Simulation summary

Ti2RuNi2Si5 (P4mm) was studied in DFT-HSE06, where its electronic density of states near the Fermi level (within about 0.4 eV) equals 0.306 states/eV per atom.
Within PET-MAD-S 1.6 (machine-learned potential), Nb1 Ta1 W4 (No. 12) is found to have a formation enthalpy of -0.1 eV per atom.
C4H8N2O2Se (No. 2) (+1% biaxial strain in the (010) plane) was studied in AK13, where its calculated band gap equals 2.8 eV.
F6 Mo1 Rb2 (No. 164) was studied in DFT-r2SCAN, where its maximum local spin moment equals 1.695 Bohr magnetons and its median energy of optical transitions equals 12.42 eV.
Au2 K2 S5 Se1 (No. 5) was studied in BLYP, where its mean atomic volume equals 30 Å3/atom.
Ru6Cd5P (Immm) (at 10 GPa) was studied in DFT-PBEsol, where its mean atomic volume equals 15 Å3/atom.
Within DFT-r2SCAN, Al8 As1 P3 Sb4 (No. 5) is found to have a mean atomic volume of 25 Å3/atom.
Within WC, L21 ZrRu2Sn is found to have a mean atomic volume of 16 Å3/atom.